| Compound | Symmetry | Case | Theory | Remark | Result |
|---|---|---|---|---|---|
| the reaction C2H5* + O* → C2H4* + OH* on Ru(10-11) | - | - | RPBE//rev-vdW-DF2 | a lower path, on which other bonds change too, may exist | E$_{a}$ relative to separately adsorbed reactants 1.37 eV |
| AlMe3 adsorbed on AlN(10-10), with one OH on each top Al and one H on each top N | - | coverage 1.08 per nm², intact | ωB97M-V//r²SCAN+rVV10 | not checked against measurements; the surface is metastable, as it has a lower form | adsorption energy with respect to half a free trimethylaluminum dimer -0.92 eV |
| CH$_{2}$_ads on iridium (111) | - | - | r²SCAN+rVV10//rev-vdW-DF2 | the same calculation in rev-vdW-DF2 missed its lab check; some starts fell apart, so it may be short-lived | E$_{f}$ (vs. CH$_{4}$(g), H$_{2}$(g)) 0.64 eV |
| Si(100)(2×1)-F, one F atop each dimer atom | - | etch step (*Si)2(*SiF)Si• + CH3F(g) → (*Si)2(*SiF)SiF + CH3(g) (the dangling bond taking F from CH3F), 1.18 nm² slab cell | r²SCAN+rVV10 | not checked against measurements | E$_{ads}$ of the reactant prior to reaction (more negative = stronger binding) -0.46 eV; ΔE (separated reactants → separated products) -0.95 eV; reaction energy before product desorption, relative to the separated reactants -1.11 eV; desorption energy of the gaseous reaction product 0.17 eV |
| OH* → H* + O* on O-precovered Mo(110) (10.7 O atoms/nm²) | - | slab cell with a surface area of 1.12 nm² | rev-vdW-DF2 | this method missed its lab check on clean surfaces' barriers; the layer has a lower arrangement that the search missed | intrinsic activation energy of the surface step, from the adsorbed reactant 1.20 eV; change in transition-state energy from the clean surface, with both energies relative to the gas 0.66 eV |
| LuOs$_{2}$Si$_{2}$ | I4/mmm | (101) single crystal, in-plane transport perpendicular to [010], fully diffuse surface scattering (p = 0) | r²SCAN + a Boltzmann size-effect model | not checked against measurements; its bulk resistivity comes from a calculation that missed its lab check | thin-film resistivity at 295 K and 5 nm thickness 27.6 μΩ·cm; thin-film resistivity at 295 K and 10 nm thickness 22.8 μΩ·cm; thin-film resistivity at 295 K and 20 nm thickness 20.3 μΩ·cm |
| H2O adsorbed on Rh(111) | - | - | RPBE//rev-vdW-DF2 | the same calculation in rev-vdW-DF2 missed its lab check | adsorption energy E$_{ads}$ (negative = bound) -0.08 eV |
| OH-terminated 4H-SiC(0001) (one OH per surface Si atom) | - | reaction O-H* + MoO2Cl2 → O-MoO2Cl* + HCl, A = 0.98 nm², P = 10 Pa | transition-state theory on rev-vdW-DF2//r²SCAN+rVV10 | this method missed its lab check on sticking probabilities; a higher saddle may lie on the way; a lower path may exist; on the hexagonally stacked one of this polytype's two terraces | log10(r$_{net}$ / s⁻¹) per site at 150 °C, competing reactions neglected -6.4; log10(r$_{net}$ / s⁻¹) per site at 250 °C, competing reactions neglected -5.6; log10(r$_{net}$ / s⁻¹) per site at 350 °C, competing reactions neglected -5.0; log10(r$_{net}$ / s⁻¹) per site at 450 °C, competing reactions neglected -4.6 |
| HfRuP | P$\bar{6}$2m | (10$\bar{1}$0) single crystal, transport along [0001], fully diffuse surface scattering (p = 0) | PBEsol + a Boltzmann size-effect model | not checked against measurements; its bulk resistivity comes from a calculation that missed its lab check; the lattice has imaginary phonons at 295 K in one or more functionals; the mean free path is too short for Boltzmann transport to be reliable | ρ(295 K) of a square wire, w = h = 5 nm 83.9 μΩ·cm; ρ(295 K) of a square wire, w = h = 10 nm 80.7 μΩ·cm; ρ(295 K) of a square wire, w = h = 20 nm 79.1 μΩ·cm |
| gaseous [AlCl2(NMe2)]2 | - | - | PBE0-D3(BJ) | - | central-atom-to-ligand Al-Cl distance 2.108 angstrom; central-atom-to-ligand Al-N distance 1.941 angstrom; IAO net atomic charge on the central aluminum atom 1.03 e; QTAIM charge on the central Al 2.44 e; d(M···M), M = central atom 2.733 angstrom |
| gas-phase ion-pair formation e⁻ + GeMeEt → GeMe⁺ + C2H5⁻ + e⁻ | - | - | r²SCAN-D4//ωB97X-D3(BJ) | not checked against measurements | thermochemical onset at 0 K 9.90 eV |
| polar orthorhombic (Pca21) HfO2 with In on 6.25% of the cation sites and compensating vacancies on 1.56% of the O sites | - | (111) film at 0% biaxial strain, one quasi-random Hf30In2O63 cell | DFT (r2SCAN) | not checked against measurements | a lattice parameter 5.255 angstrom; unit-cell parameter b 5.040 angstrom; unit-cell parameter c 5.074 angstrom |
| an O vacancy near the interface of HfO2/SiO2 on Si(001) (model 2) | - | 0.8 Å into the amorphous SiO2 from interface 1, the upper (001) face of Si against SiO2, total charge 0, reaction: Si-Si + H2O → Si-OH + H-Si | hybrid DFT (HSE06) | one path at one site in one model; not checked against measurements | energy of the reaction-path starting point relative to the neutral site and H$_{2}$O at infinite separation 0.05 eV; E$_{TS}$ relative to neutral site + H$_{2}$O(g) 1.11 eV; final-state energy relative to the isolated neutral site and gas-phase H$_{2}$O -1.63 eV |
| the aqueous cleavage of the Ge-O bond of Ge(OH)3-OSi(OH)3 (a cluster model of SiGe's oxide) by H3PO4 | - | 3 further explicit waters, etchant at 1 mol/L, an alternative to the lowest path found, associative path | PBE0-D3(BJ)/SMD//B3LYP-D4 | this method missed its lab check | effective activation Gibbs energy at 25 °C (maximum rise above the lowest preceding minimum, reactants included) 41.4 kJ mol⁻¹ |
| NiCuSb$_{2}$ | P$\bar{3}$m1 | - | DFT-PBEsol | not checked against measurements | spin-summed Fermi surface area 27.8 Å⁻²; mean Fermi velocity v$_{F}$ 8.98 ×10⁵ m/s; N(E$_{F}$) 0.367 states/(eV atom) |
| Si$_{0.5}$Ge$_{0.5}$ (001) 2x1, clean, fully strained to Si, in-plane strain −2.0% | - | reaction GeH4(g) → GeH3* + H* (dissociative adsorption) at the two atoms of one dimer (bare Ge and bare Ge), in-plane supercell area 2.36 nm² | r²SCAN+rVV10 | one random arrangement of the alloy | r(Ge-Ge), bond formed, in the product geometry 2.41 angstrom; formed H-Ge bond length in the final state (FS) 1.54 angstrom |
| gas-phase dissociative ionization e⁻ + SnEtCl2 → SnEtCl⁺ + Cl + 2 e⁻ | - | - | r²SCAN-D4//ωB97X-D3(BJ) | not checked against measurements | thermochemical onset at 0 K 10.73 eV |
| monoclinic hafnium oxide | - | sulfur on the oxygen site, O site type: 3 × Hf at mean 2.08 Å, spin polarization 0 μB at q = +4 and 1 μB at q = +3, metastable minimum used for q = +3 | DD-r²SCAN | it has rearranged away from the named sites; the same atoms are lower as another defect; a lower electronic state was found; one charge is never the lowest (negative U); such values missed their lab check | structural relaxation energy of the q = +4 state from the atomic positions of the q = +3 state 2.76 eV; Huang–Rhys factor S for relaxation in charge state +4 from the geometry of charge state +3 45; ħΩ (charge +4, +4/+3 configuration coordinate) 60 meV; structural relaxation energy of the q = +3 state from the atomic positions of the q = +4 state 1.96 eV; Huang–Rhys factor S for relaxation in charge state +3 from the geometry of charge state +4 82; ħΩ (charge +3, +4/+3 configuration coordinate) 21 meV |
| amorphous InGaZnO$_{4}$ | - | O atom (bonded to 2 In and 2 Zn; 3.12 Å from the defect) at interstitial H (charge +1; as a hydroxyl; nearest metals Ga at 2.3 Å, Zn at 2.4 Å, Zn at 2.6 Å, In at 2.8 Å and In at 2.8 Å) | DFT (r2SCAN) | such values missed their lab check; a learned potential made the glass; includes a lasting rearrangement of the glass; the sign means little, as η is near 1 | C_Q(¹⁷O) 3.33 MHz; quadrupolar asymmetry parameter η$_{Q}$ 0.94 |
| gaseous Hf(tBu)Cl3 | - | name: (tert-butyl)trichlorohafnium | PBE0-D3(BJ)//ωB97X-D3(BJ) | not checked against measurements | IP_vert 8.84 eV; IE_ad 8.04 eV; E(neutral) − E(anion) with both at the neutral equilibrium geometry 0.20 eV; AEA 0.72 eV; vertical electron detachment energy of the anion 1.75 eV |
| alpha-quartz silica | P3$_{2}$21 | defect pair of tin on the silicon site and lithium in an interstitial position, in the q = +1 charge state | DFT (r2SCAN) | - | 2-atom average of the Si net atomic charge (Bader) at 4.0 Å from the defect center 3.23 e |
| Ni2Si | Pnma | H migration by the interstitial mechanism, no tunneling, in the fastest direction, along [010] | RPBE + harmonic transition-state theory on rescaled r²SCAN geometries and vibrations | not checked against measurements; reaching this path from the most stable site may cost more | common logarithm of the diffusion constant in m² s⁻¹ at 100 °C -11.2; common logarithm of the diffusion constant in m² s⁻¹ at 400 °C -8.9; common logarithm of the diffusion constant in m² s⁻¹ at 800 °C -7.9; apparent activation energy of the diffusion coefficient at 400 °C 0.38 eV; log₁₀ of the diffusivity prefactor in m²/s at 400 °C -6.1 |
| cleavage of the Ta–O bond by H$_{2}$O$_{2}$ (O–O bond retained) in water for the TaO(OH)$_{2}$-OTaO(OH)$_{2}$ cluster model of Ta$_{2}$O$_{5}$ | - | alternative path (not the lowest found) with the incoming ligand adding to the metal first, 3 extra explicit waters, 1 M etchant | ωB97M-V/C-PCM//B3LYP-D4 | this method missed its lab check; the metal has fewer neighbors than in many solids, so may react far more easily than its film; the metal may hold too few waters; ωB97M-V's barriers on metals are below measured ones; forms with a further bridge, which can be much lower, were left out | effective activation Gibbs energy at 25 °C (maximum rise above the lowest preceding minimum, reactants included) 80.4 kJ mol⁻¹ |
| surface reaction BHCl$_{2}$_ads → BHCl_ads + Cl_ads on single-crystal Cu(111) | - | - | harmonic transition-state theory on rev-vdW-DF2 | this method missed its lab check on barriers | log10 k$_{fwd}$ (s⁻¹) at 200 °C 10.6; log10 k$_{fwd}$ (s⁻¹) at 300 °C 11.0; log10 k$_{fwd}$ (s⁻¹) at 400 °C 11.3; log10 k$_{b}$ (s⁻¹ per site, unit coverages) at 300 °C 9.7; log10 of the reactive sticking coefficient at 300 °C -0.2 |